DFT results

Within DFT (PBEsol), neutral F in an interstitial position (Fᵢ) in 4H-SiC [No. 186] (periodic cell with 32 atoms) is found to have a largest shift of a host atom of 0.084 Å.
Neutral Li in an interstitial position (Liᵢ) in tetragonal rutile VO₂ (periodic cell with 24 atoms) was studied in DFT (PBEsol), where its largest shift of a host atom equals 0.166 Å.
Within DFT (PBEsol), a neutral Li interstitial in Ba2LaTaO6 [R-3] (30-atom cell) is found to have a largest shift of a host atom of 0.552 Å.
Within DFT (PBEsol), a neutral As interstitial (Asᵢ) in GaAs (periodic cell with 32 atoms) is found to have a largest shift of a host atom of 1.326 Å.
Neutral Cu in an interstitial position (Cuᵢ) in ordered Hf₀.₅Zr₀.₅O₂ [No. 115] (periodic cell with 24 atoms) was studied in DFT (PBEsol), where its largest shift of a host atom equals 0.205 Å.
A neutral H interstitial in Mn5O8 [C2/m] (26-atom cell) was studied in DFT (PBE) (remark: doubtful: this method may have relaxed the cell to another structure than the given one), where its largest shift of a host atom equals 0.299 Å.
Within DFT (PBEsol), neutral Li in an interstitial position (Liᵢ) in In₆As₅Sb [No. 156] (periodic cell with 36 atoms) is found to have a largest shift of a host atom of 0.143 Å.
Neutral H in an interstitial position (Hᵢ) in ZnSe [No. 119] (biaxially strained by +1.2% in the (001) plane, cell of 32 atoms) was studied in DFT (PBEsol), where its largest shift of a host atom equals 0.587 Å.